Compound	Space group	Method	Remark	Cu2HgSnS2Se2–Ag2HgSnS2Se2 mixing energy (P1 endmembers as reference) [meV/atom]
triclinic CuAgHgSnS2Se2	P1, triclinic	LDA	doubtful: it includes the strain energy of another functional's geometry	-0.056